DFT results

Crystal & Symmetry & Functional & Result \\
\hline
WOCl$_3$ & P-42$_1$m & r2SCAN+U+rVV10 & D$_{calc}$ 4.58 g/cm^3; decomposition energy ΔE$_d$ (compound minus competing phases) -19 meV/atom \\
Zn2Sn2As3P & P-3m1 & r2SCAN+rVV10 & net magnetic moment μ 0.00 Bohr magnetons per atom \\